{"formula": "triclinic CoNi2Pt6", "sg": "P-1, No. 2", "xc": "r2SCAN with spin–orbit coupling", "orbital magnetic moment of cobalt with spins along [−0.85 0.21 1] [μB]": 0.050, "orbital magnetic moment of nickel with spins along [−0.85 0.21 1] [μB]": 0.012, "orbital magnetic moment of cobalt with spins along [0.48 1 0.01] [μB]": 0.059, "orbital magnetic moment of nickel with spins along [0.48 1 0.01] [μB]": 0.012}
{"formula": "rhombohedral Na4MnIn3Se8", "sg": "R-3m, No. 166", "xc": "r2SCAN with spin–orbit coupling", "Mn orbital moment for magnetization along the c axis [μB]": 0.018, "μ_orb of Mn (spins ∥ a) [μB]": 0.017}
{"formula": "tetragonal RhPd6Au", "sg": "P4/mmm, No. 123", "xc": "r2SCAN with spin–orbit coupling", "Rh orbital moment for magnetization along the c axis [μB]": 0.130, "μ_orb of Rh (spins ∥ a) [μB]": 0.129}
{"formula": "Fe5As", "sg": "C2/m", "xc": "r2SCAN with spin–orbit coupling", "orbital magnetic moment of arsenic with spins along [−0.21 0 1] [μB]": 0.003, "As orbital magnetic moment (spin quantization axis along b) [μB]": 0.002}
{"formula": "monoclinic Y2Fe2Si2C", "sg": "C2/m, No. 12", "xc": "r2SCAN with spin–orbit coupling", "orbital magnetic moment of yttrium with spins along [1 0.20 0.51] [μB]": 0.000, "orbital magnetic moment of iron with spins along [1 0.20 0.51] [μB]": 0.047, "orbital magnetic moment of yttrium with spins along [0.01 1 0.16] [μB]": -0.003, "orbital magnetic moment of iron with spins along [0.01 1 0.16] [μB]": 0.028}
{"formula": "orthorhombic CaYNi10", "sg": "Pmmm, No. 47", "xc": "r2SCAN with spin–orbit coupling", "μ_orb of Y (spins ∥ a) [μB]": -0.005, "Y orbital magnetic moment (spin quantization axis along b) [μB]": -0.004}
{"formula": "ScNi15Zn4", "sg": "P4/mmm", "xc": "r2SCAN with spin–orbit coupling", "Sc orbital moment for magnetization along the c axis [μB]": -0.002, "μ_orb of Sc (spins ∥ a) [μB]": -0.002}
{"formula": "K2LiVAs2", "sg": "Ibam", "xc": "r2SCAN with spin–orbit coupling", "As orbital moment for magnetization along the c axis [μB]": 0.004, "μ_orb of As (spins ∥ a) [μB]": 0.004}